| crystal | space group | system | functional | remark | result |
|---|---|---|---|---|---|
| KSO4 | #2 | P substituting for O (site 4 of 4), 1 in 16 | DFT (LDA) | - | net spin magnetization integrated over the cell 1 μ_B; maximum local spin moment 0.337 μ_B |
| Sc2BiTe | #166 | - | BEEF-vdW | - | single-crystal elastic constant C13 40.97 GPa; single-crystal elastic constant C33 81.20 GPa; single-crystal elastic constant C44 44.61 GPa; ν_VRH 0.260; aggregate compressional wave velocity V_P 3.821 km/s; polycrystalline shear wave velocity 2.175 km/s |
| (1 1 0) ordered Hf0.6Ti0.4N surface | #139 | 8.8 Å film | hybrid DFT (HSE06) | doubtful | density of states within about 0.2 eV of the Fermi energy 0.315 states/eV per atom |
| (0 1 0) scandium sesquitelluride surface | #11 | 4.1 Å film | HSE12s | - | EA 4.0 eV |
| Co5Cu3 | #42 | - | DFT (r2SCAN) | - | density of states within about 0.4 eV of the Fermi energy 0.757 states/eV per atom; degree of spin polarisation around E_F -63.24 %; maximum local spin moment 1.943 μ_B |
| Ru2Ni3Pt5Pd2 | #44 | - | hybrid DFT (HSE06) | - | net magnetic moment μ 0.8 Bohr magnetons per atom |
| ordered Pd4Te0.5S0.5 | #81 | - | rSCAN | - | cell volume per atom 16 Å3/atom |
| Y2RuF2 | #139 | - | DFT (r2SCAN) | - | ΔE_f -2.5 eV per atom |
| Sc6PdSi2 | P31m | Ge substituting for Si, 1 in 6 | HSE03 | doubtful: the cells may differ in a second way, such as a distortion that only some of them made, so their differences needn't come from the stated change | density of states within about 0.4 eV of the Fermi energy 0.893 states/eV per atom |
| (10-10) hexagonal palladium monotelluride surface | - | 7.2 Å film | DFT-PBEsol | - | density of states within about 0.2 eV of the Fermi energy 0.531 states/eV per atom |
| MgCuSb | #186 | - | PET-OMat-S (machine-learned potential) | - | incompressibility 64 GPa |
| (10-10) Ta2Co3Sn surface | #194 | 4.3 Å film | hybrid DFT (HSE06) | doubtful: it includes the strain energy of another functional's geometry | surface formation energy 2.8 J m-2 |